DFT results

DFT-LDA gives hexagonal B2NP [P-6m2, No. 187] a formation energy of 0.06 eV/atom.

GGA-PBE predicts that Zr4CrGa3 [I4/mcm] has a formation energy of -0.42 eV/atom.

PBE+U predicts that hexagonal CsRb2Cr2F9 [P63/mmc, No. 194] has a formation energy of -3.09 eV/atom.

r2SCAN+rVV10 gives hexagonal B2NAs [P-6m2, No. 187] a formation energy of 0.62 eV/atom.

As measured, InSb (F-43m) has a formation enthalpy of -30.5 kJ/mol (298.15 K). PBE+D4 predicts that wurtzite indium monoantimonide (optimized starting from the Cmc2_1 phase) has a formation energy of -0.03 eV/atom.

SevenNet-l3i5 (machine-learned potential) gives tetragonal BaCaMn2Bi4 [P4mm, No. 99] (remark: not the ground state) a formation energy of -0.29 eV/atom.

GGA-PBEsol gives tetragonal Sr2TiFeO6 [P4/mmm, No. 123] a formation energy of -2.67 eV/atom.

GGA-PBEsol predicts that rhombohedral Hf3Si3N8 [R3, No. 146] (remark: doubtful: it includes the strain energy of another functional's geometry) has a formation energy of -1.29 eV/atom.

GGA-PBE predicts that trigonal Ca2PbF6 [P-3m1, No. 164] has a formation energy of -3.40 eV/atom.

rev-vdW-DF2 gives rhombohedral ZrSi4C2Ge3 [R3m, No. 160] a formation energy of 0.21 eV/atom.

GGA-PBE gives C14 TaCo2 (FM) a formation energy of -0.21 eV/atom.

Experimentally, ZrS2 (P-3m1) has a formation enthalpy of -135.3 kcal/mol (298 K). PBE+D3(BJ) predicts that monoclinic zirconium disulphide (ZrS2) [P21/c, No. 14] has a formation energy of -1.65 eV/atom.

GGA-PBEsol gives orthorhombic BiIn3Se2Te4 [Imm2, No. 44] a formation energy of -0.17 eV/atom.

r²SCAN gives monoclinic SnSiO4 [P2, No. 3] (remark: doubtful: it includes the strain energy of another functional's geometry) a formation energy of -2.18 eV/atom.

GGA-PBEsol predicts that monoclinic Sc2GaAlO6 [Cm, No. 8] has a formation energy of -2.98 eV/atom.

MACE-MPA-0 (machine-learned potential) predicts that monoclinic PbCdSe2O6 [Pm, No. 6] has a formation energy of -1.12 eV/atom.

r²SCAN predicts that orthorhombic BaSrTiZrO6 [Pmmm, No. 47] has a formation energy of -3.49 eV/atom.

r2SCAN+rVV10 predicts that tetragonal Mg2CdZnO4 [P4/mmm, No. 123] has a formation energy of -2.11 eV/atom.

GGA-PBEsol predicts that Cd4SSeTe2 [P-42m] has a formation energy of -0.46 eV/atom.

r2SCAN+D3(BJ) gives hexagonal In2SeS [P-6m2, No. 187] (remark: doubtful: it includes the strain energy of another functional's geometry) a formation energy of -0.71 eV/atom.

PW91 predicts that Au2S [Pn-3m] (remark: doubtful: it includes the strain energy of another functional's geometry) has a formation energy of -0.07 eV/atom.

GGA-PBEsol predicts that tetragonal KScAg4O4 [I-4m2, No. 119] has a formation energy of -0.94 eV/atom.

MACE-MPA-0+D3(BJ) (machine-learned potential) gives rhombohedral CdZnO2 [R3m, No. 160] a formation energy of -1.31 eV/atom.

GGA-PBEsol predicts that hexagonal Mo4AlC3 [P63/mmc, No. 194] has a formation energy of -0.07 eV/atom.